Calculated properties

Task: estimate the vdW-DF3-opt2 result for K2LaO4Y (space group P2/m) (+3.38% shear strain between [010] and [001]).
Answer: energy difference ΔE with respect to the unstrained lattice 2.120 meV/atom and σ_shear 1.169 GPa

Q: What does DFT (PBEsol) give for wurtzite CSi (+1.5% biaxial strain in the (11-20) plane, other dimensions held)?
A: The energy difference ΔE with respect to the unstrained lattice is 7.432 meV/atom and the average of the two in-plane principal stresses (tension taken as positive) is 8.253 GPa.

Task: estimate the PET-OMAD-S (machine-learned potential) result for Mg3O4Zn (space group C2/m) (+1.5% biaxial strain in the (100) plane).
Answer: energy difference ΔE with respect to the unstrained lattice 4.882 meV/atom and average of the two in-plane principal stresses (tension taken as positive) 5.325 GPa

Task: estimate the mBEEF result for Ga2S4Sb (space group I4/m) (+2.4% biaxial strain in the (001) plane).
Answer: energy difference ΔE with respect to the unstrained lattice 4.242 meV/atom and average of the two in-plane principal stresses (tension taken as positive) -0.203 GPa

Task: estimate the r2SCAN meta-GGA result for Cd3MgSSe3 (space group R3m) (+2% biaxial strain in the (0001) plane, other dimensions held).
Answer: energy difference ΔE with respect to the unstrained lattice 7.999 meV/atom and average of the two in-plane principal stresses (tension taken as positive) 2.247 GPa

Q: What does MACE-MPA-0 (machine-learned potential) give for AgCuZnGeTe4 (space group I-4) (+0.75% biaxial strain in the (001) plane)?
A: The energy difference ΔE with respect to the unstrained lattice is 0.408 meV/atom and the average of the two in-plane principal stresses (tension taken as positive) is 0.292 GPa.

Task: estimate the DFT (PBEsol) result for MgTe (space group F-43m) (+1% uniaxial strain along [110]).
Answer: energy difference ΔE with respect to the unstrained lattice 0.328 meV/atom and tension-positive uniaxial stress 0.322 GPa

Q: What does DFT-LDA give for AlGaSSe2 (space group Cc) (-3% biaxial strain in the (001) plane)?
A: The energy difference ΔE with respect to the unstrained lattice is 14.23 meV/atom and the average of the two in-plane principal stresses (tension taken as positive) is -3.550 GPa.

Q: What does r2SCAN+D4 give for MgS2Zn (space group Pna21) (+0.5% biaxial strain in the (001) plane)?
A: The energy difference ΔE with respect to the unstrained lattice is 0.408 meV/atom and the average of the two in-plane principal stresses (tension taken as positive) is 0.621 GPa.

Q: What does DFT (PBEsol) give for RaAlInTe4 (space group I222) (+1.2% uniaxial strain along [100])?
A: The energy difference ΔE with respect to the unstrained lattice is 0.732 meV/atom and the tension-positive uniaxial stress is 0.539 GPa.

Task: estimate the r2SCAN+SOC result for F2FrK (space group R-3m) (-2.4% biaxial strain in the (0001) plane).
Answer: energy difference ΔE with respect to the unstrained lattice 3.998 meV/atom and average of the two in-plane principal stresses (tension taken as positive) -1.157 GPa

Task: estimate the PBEsol+D3(BJ) result for O2SrZn (space group R-3m) (+2.4% biaxial strain in the (0001) plane).
Answer: energy difference ΔE with respect to the unstrained lattice 5.563 meV/atom and average of the two in-plane principal stresses (tension taken as positive) 2.128 GPa

Q: What does r2SCAN meta-GGA give for AlBN2 (space group P-4m2) (+2% biaxial strain in the (001) plane, other dimensions held)?
A: The energy difference ΔE with respect to the unstrained lattice is 11.75 meV/atom and the average of the two in-plane principal stresses (tension taken as positive) is 11.84 GPa.

Task: estimate the rev-vdW-DF2 result for 3R-S2W (space group R3m) (+3.6% uniaxial strain along [11-20]).
Answer: energy difference ΔE with respect to the unstrained lattice 14.41 meV/atom and tension-positive uniaxial stress 7.064 GPa

Task: estimate the DFT (PBEsol) result for SnPb4SeTe4 (space group C2/m) (-1% uniaxial strain along [001]).
Answer: energy difference ΔE with respect to the unstrained lattice 0.413 meV/atom and tension-positive uniaxial stress -0.411 GPa

Task: estimate the r2SCAN meta-GGA result for InN3Sc2 (space group I4/mmm) (+0.75% biaxial strain in the (001) plane).
Answer: energy difference ΔE with respect to the unstrained lattice 1.409 meV/atom and average of the two in-plane principal stresses (tension taken as positive) 2.782 GPa

Q: What does r2SCAN meta-GGA give for Mg2O4Si (space group P-3m1) (+2.4% uniaxial strain along [1-100])?
A: The energy difference ΔE with respect to the unstrained lattice is 2.441 meV/atom and the tension-positive uniaxial stress is 3.000 GPa.

Q: What does HSE12 give for Ni7Ge (space group Fm-3m) (+3.6% biaxial strain in the (001) plane) (remark: doubtful)?
A: The energy difference ΔE with respect to the unstrained lattice is -13.43 meV/atom and the average of the two in-plane principal stresses (tension taken as positive) is 9.671 GPa.

Task: estimate the DFT (PBEsol) result for Ga2GeO4 (space group Ama2) (-2% biaxial strain in the (010) plane).
Answer: energy difference ΔE with respect to the unstrained lattice 4.896 meV/atom and average of the two in-plane principal stresses (tension taken as positive) -2.723 GPa

Task: estimate the BLYP+D3(BJ) result for GaAlNP (space group R3m) (-1% biaxial strain in the (0001) plane).
Answer: energy difference ΔE with respect to the unstrained lattice 2.125 meV/atom and average of the two in-plane principal stresses (tension taken as positive) -2.097 GPa

Q: What does r2SCAN meta-GGA give for Zn6SeSTe4 (space group I222) (-1.6% biaxial strain in the (010) plane)?
A: The energy difference ΔE with respect to the unstrained lattice is 4.433 meV/atom and the average of the two in-plane principal stresses (tension taken as positive) is -1.923 GPa.

Task: estimate the DFT (PBEsol) result for AlNbO4 (space group I41md) (+1.5% shear strain between [001] and [100]).
Answer: energy difference ΔE with respect to the unstrained lattice 0.792 meV/atom and σ_shear 1.641 GPa

Q: What does BLYP give for Cl6GeRbSc (space group P312) (-2.25% biaxial strain in the (10-10) plane)?
A: The energy difference ΔE with respect to the unstrained lattice is 2.752 meV/atom and the average of the two in-plane principal stresses (tension taken as positive) is -0.416 GPa.

Q: What does DFT (PBEsol) give for pseudocubic P4Si3 (space group P-43m) (+1.5% biaxial strain in the (110) plane, other dimensions held)?
A: The energy difference ΔE with respect to the unstrained lattice is 4.715 meV/atom and the average of the two in-plane principal stresses (tension taken as positive) is 2.719 GPa.

Task: estimate the r2SCAN meta-GGA result for Cd2Hg3STe4 (space group Cm) (-0.8% uniaxial strain along [010]).
Answer: energy difference ΔE with respect to the unstrained lattice 0.268 meV/atom and tension-positive uniaxial stress -0.322 GPa

Task: estimate the DFT (PBEsol) result for Pb6S3SeTe2 (space group C2/m) (+1.8% shear strain between [010] and [100]).
Answer: energy difference ΔE with respect to the unstrained lattice 1.563 meV/atom and σ_shear 0.974 GPa

Q: What does r2SCAN+D3(BJ) give for Mo2SSe2Te (space group R3m) (+2.4% biaxial strain in the (0001) plane, other dimensions held)?
A: The energy difference ΔE with respect to the unstrained lattice is 16.20 meV/atom and the average of the two in-plane principal stresses (tension taken as positive) is 4.950 GPa.

Task: estimate the revTPSS result for BGaP2 (space group P3m1) (-3% biaxial strain in the (0001) plane).
Answer: energy difference ΔE with respect to the unstrained lattice 23.41 meV/atom and average of the two in-plane principal stresses (tension taken as positive) -8.009 GPa

Task: estimate the DFT (PBEsol) result for Al2In2NP3 (space group Pmm2) (+1.5% uniaxial strain along [010]).
Answer: energy difference ΔE with respect to the unstrained lattice 1.654 meV/atom and tension-positive uniaxial stress 1.818 GPa

Q: What does DFT (PBEsol) give for Na2PdC2 (space group P-3m1) (-2.4% uniaxial strain along [0001])?
A: The energy difference ΔE with respect to the unstrained lattice is 13.07 meV/atom and the tension-positive uniaxial stress is -10.05 GPa.

Q: What does r2SCAN meta-GGA give for CMgN2 (space group R-3m) (+0.75% biaxial strain in the (0001) plane)?
A: The energy difference ΔE with respect to the unstrained lattice is 0.483 meV/atom and the average of the two in-plane principal stresses (tension taken as positive) is 1.358 GPa.

Q: What does DFT (PBEsol) give for Hg3SSe2 (space group P3m1) (-0.8% uniaxial strain along [11-20])?
A: The energy difference ΔE with respect to the unstrained lattice is 0.186 meV/atom and the tension-positive uniaxial stress is -0.291 GPa.